Compound & Case & Theory & Remark & Result \\
\hline
amorphous In-Ga oxide (In:Ga = 2:1) & In atom (bonded to 6 O; 3.72 Å from the defect) at an O vacancy (charge +2; the missing O was bonded to 2 In and 1 Ga; nearest metals Ga at 1.9 Å, In at 2.5 Å, In at 2.8 Å, In at 3.2 Å and In at 3.6 Å) & r2SCAN & such values missed their lab check, which had only other elements; a learned potential made the glass; includes a lasting rearrangement of the glass & quadrupole coupling constant C_Q of ¹¹⁵In -154 MHz; quadrupolar asymmetry parameter η_Q 0.40 \\
a-InGaZnO (In:Ga:Zn = 2:3:1) & In atom (bonded to 6 O; 3.29 Å from the defect) at interstitial H (charge -1; as H on metal; nearest metals Zn at 1.7 Å, Ga at 2.0 Å, In at 2.2 Å, In at 2.3 Å and Zn at 2.9 Å) & LAK on r2SCAN geometries & such values missed their lab check, which had only other elements; a learned potential made the glass; usually not the lowest form at this charge & quadrupole coupling constant C_Q of ¹¹⁵In 181 MHz \\
amorphous indium zinc oxide with an atomic In:Zn ratio of 5:1 & In atom (bonded to 5 O at 2.04 to 2.22 Å), defect-free, quenched sample 3 & r2SCAN & such values missed their lab check, which had only other elements; a learned potential made the glass & quadrupole coupling constant C_Q of ¹¹⁵In 243 MHz; quadrupolar asymmetry parameter η_Q 0.19 \\
a-InGaZnO (In:Ga:Zn = 2:1:2) & In atom (bonded to 6 O; 3.71 Å from the defect) at interstitial H (charge -1; as a hydroxyl; nearest metals In at 2.7 Å, Zn at 2.7 Å, Zn at 2.7 Å, Ga at 2.9 Å and Zn at 3.0 Å) & r2SCAN & such values missed their lab check, which had only other elements; a learned potential made the glass; metals trap two of the electrons, and in HSE06 such forms are almost never as stable as charge +1; includes a lasting rearrangement of the glass & quadrupole coupling constant C_Q of ¹¹⁵In 157 MHz; quadrupolar asymmetry parameter η_Q 0.57 \\
amorphous In-Ga-Zn oxide (In:Ga:Zn = 5:1:3) & In atom (bonded to 5 O; 3.73 Å from the defect) at an O vacancy holding one H (charge -1; as H on metal; the missing O was bonded to 2 In and 2 Zn; nearest metals In at 1.7 Å, In at 2.0 Å, Zn at 2.3 Å, Zn at 2.9 Å and Ga at 3.6 Å) & r2SCAN & such values missed their lab check, which had only other elements; a learned potential made the glass; it may ionize in a larger cell; metals trap two of the electrons, and in HSE06 such forms are almost never as stable as charge +1 & quadrupole coupling constant C_Q of ¹¹⁵In 152 MHz; quadrupolar asymmetry parameter η_Q 0.36 \\
amorphous indium zinc oxide with an atomic In:Zn ratio of 2:1 & In atom (bonded to 5 O; 3.25 Å from the defect) at an O vacancy (charge +2; the missing O was bonded to 3 In and 1 Zn; nearest metals In at 2.3 Å, In at 2.3 Å, In at 2.6 Å, Zn at 2.7 Å and In at 3.3 Å) & HSE06 on r2SCAN geometries & such values missed their lab check, which had only other elements; a learned potential made the glass; includes a lasting rearrangement of the glass & quadrupole coupling constant C_Q of ¹¹⁵In 187 MHz \\
a-InGaZnO (In:Ga:Zn = 1:3:2) & In atom (bonded to 6 O; 2.93 Å from the defect) at interstitial H (charge -1; as a hydroxyl; nearest metals Zn at 2.7 Å, Ga at 2.7 Å, Ga at 2.9 Å, In at 2.9 Å and Ga at 3.2 Å) & r2SCAN & such values missed their lab check, which had only other elements; a learned potential made the glass; metals trap two of the electrons, and in HSE06 such forms are almost never as stable as charge +1 & quadrupole coupling constant C_Q of ¹¹⁵In 265 MHz; quadrupolar asymmetry parameter η_Q 0.43 \\
a-InGaZnO (In:Ga:Zn = 3:1:1) & In atom (neighbours O at 2.10, 2.12, 2.16, 2.16, 2.18 and 2.59 Å; nearest metal Zn at 2.90 Å; 2.96 Å from the defect) at interstitial H (charge +1; as a hydroxyl; nearest metals Ga at 2.4 Å, Zn at 2.4 Å, Zn at 2.7 Å, In at 3.0 Å and In at 3.2 Å) & HSE06 on r2SCAN geometries & such values missed their lab check, which had only other elements; a learned potential made the glass & quadrupole coupling constant C_Q of ¹¹⁵In 155 MHz; quadrupolar asymmetry parameter η_Q 0.43 \\
amorphous indium gallium oxide with an atomic In:Ga ratio of 3:1 & In atom (bonded to 5 O; to 6 O without the defect; 2.29 Å from the defect) at an O vacancy (charge +2; the missing O was bonded to 3 In; nearest metals In at 2.2 Å, In at 2.3 Å, In at 2.4 Å, Ga at 3.6 Å and Ga at 3.8 Å) & HSE06 on r2SCAN geometries & such values missed their lab check, which had only other elements; a learned potential made the glass; includes a lasting rearrangement of the glass & quadrupole coupling constant C_Q of ¹¹⁵In 178 MHz \\
a-InGaZnO (In:Ga:Zn = 2:1:3) & In atom (bonded to 6 O; 2.60 Å from the defect) at interstitial H (charge -1; as a hydroxyl; nearest metals Zn at 2.4 Å, Ga at 2.4 Å, In at 2.6 Å, In at 2.8 Å and Zn at 3.0 Å) & r2SCAN & such values missed their lab check, which had only other elements; a learned potential made the glass; metals trap two of the electrons, and in HSE06 such forms are almost never as stable as charge +1 & quadrupole coupling constant C_Q of ¹¹⁵In -168 MHz; quadrupolar asymmetry parameter η_Q 0.84 \\
am-In2O3 & In atom (bonded to 6 O at 2.06 to 2.44 Å) (the higher in coupling of 2 such), defect-free, quenched sample 6 & r2SCAN & such values missed their lab check, which had only other elements; a learned potential made the glass & quadrupole coupling constant C_Q of ¹¹⁵In 177 MHz; quadrupolar asymmetry parameter η_Q 0.56 \\
amorphous InGaZnO4 & In atom (bonded to 6 O and 1 H; to 6 O without the defect; 2.08 Å from the defect) at an O vacancy with one H 4.2 Å away (charge -1; as H on metal; the missing O was bonded to 2 In, 1 Ga and 1 Zn; the metals nearest to the vacant site are In at 1.6 Å, In at 2.0 Å, Zn at 2.2 Å, Ga at 3.3 Å and Ga at 3.4 Å) & LAK on r2SCAN geometries & such values missed their lab check, which had only other elements; a learned potential made the glass; metals trap two of the electrons, and in HSE06 such forms are almost never as stable as charge +1 & quadrupole coupling constant C_Q of ¹¹⁵In -144 MHz \\
amorphous In-Ga oxide (In:Ga = 1:1) & In atom (bonded to 5 O; 3.06 Å from the defect) at an O vacancy holding two H (charge +2; as one H on metal and a hydroxyl; the missing O was bonded to 3 In and 1 Ga; nearest metals In at 2.0 Å, In at 2.2 Å, Ga at 2.4 Å, In at 2.8 Å and In at 3.8 Å) & LAK on r2SCAN geometries & such values missed their lab check, which had only other elements; a learned potential made the glass & quadrupole coupling constant C_Q of ¹¹⁵In 169 MHz \\
amorphous indium zinc oxide with an atomic In:Zn ratio of 1:2 & In atom (bonded to 4 O and 1 H; to 5 O without the defect; 1.96 Å from the defect) at an O vacancy holding one H (charge +1; as H on metal; the missing O was bonded to 2 In and 2 Zn; nearest metals Zn at 1.9 Å, In at 2.3 Å, Zn at 2.6 Å, In at 2.7 Å and Zn at 3.1 Å) & LAK on r2SCAN geometries & such values missed their lab check, which had only other elements; a learned potential made the glass; the sign means little, as η is near 1 & quadrupole coupling constant C_Q of ¹¹⁵In 265 MHz \\
a-InGaZnO (In:Ga:Zn = 3:2:1) & In atom (bonded to 6 O at 2.06 to 2.21 Å), defect-free, quenched sample 7 & HSE06 on r2SCAN geometries & such values missed their lab check, which had only other elements; a learned potential made the glass & quadrupole coupling constant C_Q of ¹¹⁵In 144 MHz \\
a-InGaZnO (In:Ga:Zn = 2:1:1) & In atom (bonded to 6 O; 3.85 Å from the defect) (the higher in coupling of 2 such) at an O vacancy holding two H (charge 0; as two H on metals; the missing O was bonded to 3 In; nearest metals In at 1.9 Å, In at 2.1 Å, In at 2.3 Å, In at 3.1 Å and Ga at 3.4 Å) & LAK on r2SCAN geometries & such values missed their lab check, which had only other elements; a learned potential made the glass & quadrupole coupling constant C_Q of ¹¹⁵In 251 MHz \\
amorphous indium gallium oxide with an atomic In:Ga ratio of 1:5 & In atom (bonded to 6 O; 2.77 Å from the defect) at an O vacancy (charge 0; the missing O was bonded to 2 In and 2 Ga; nearest metals Ga at 1.0 Å, Ga at 2.2 Å, In at 2.2 Å, In at 2.8 Å and Ga at 3.2 Å) & HSE06 on r2SCAN geometries & such values missed their lab check, which had only other elements; a learned potential made the glass & quadrupole coupling constant C_Q of ¹¹⁵In -208 MHz \\
a-InGaZnO (In:Ga:Zn = 4:1:1) & In atom (with a share of the trapped electrons; neighbours O at 2.04, 2.10, 2.29 and 2.36 Å; nearest metal In at 2.66 Å; 2.27 Å from the defect) at an O vacancy (charge 0; the missing O was bonded to 3 In; nearest metals In at 1.5 Å, In at 2.3 Å, In at 2.8 Å, In at 3.8 Å and In at 3.9 Å) & HSE06 on r2SCAN geometries & such values missed their lab check, which had only other elements; a learned potential made the glass; includes a lasting rearrangement of the glass & quadrupole coupling constant C_Q of ¹¹⁵In 272 MHz; quadrupolar asymmetry parameter η_Q 0.53 \\
amorphous In-Ga oxide (In:Ga = 1:2) & In atom (bonded to 6 O; to 5 O without the defect; 3.37 Å from the defect) at an O vacancy (charge +2; the missing O was bonded to 2 Ga; nearest metals Ga at 2.2 Å, Ga at 2.7 Å, Ga at 2.9 Å, In at 3.4 Å and In at 3.5 Å) & r2SCAN & such values missed their lab check, which had only other elements; a learned potential made the glass & quadrupole coupling constant C_Q of ¹¹⁵In 225 MHz; quadrupolar asymmetry parameter η_Q 0.77 \\
amorphous In-Ga-Zn oxide (In:Ga:Zn = 1:2:1) & In atom (bonded to 6 O at 2.12 to 2.23 Å), defect-free, quenched sample 5 & r2SCAN & such values missed their lab check, which had only other elements; a learned potential made the glass & quadrupole coupling constant C_Q of ¹¹⁵In 177 MHz; quadrupolar asymmetry parameter η_Q 0.32 \\
amorphous indium zinc oxide with an atomic In:Zn ratio of 1:3 & In atom (bonded to 5 O; to 6 O without the defect; 2.55 Å from the defect) at an O vacancy (charge +2; the missing O was bonded to 1 In and 3 Zn; nearest metals Zn at 2.1 Å, Zn at 2.1 Å, In at 2.5 Å, Zn at 2.8 Å and In at 3.3 Å) & HSE06 on r2SCAN geometries & such values missed their lab check, which had only other elements; a learned potential made the glass & quadrupole coupling constant C_Q of ¹¹⁵In -288 MHz \\